compound	symmetry	method	formation enthalpy [eV/atom]
inverse Heusler Fe2CoSi	F-43m	r²SCAN	-0.3
Mg3Al2N4 (magnesium aluminum nitride)	C2/c	r²SCAN	-1.1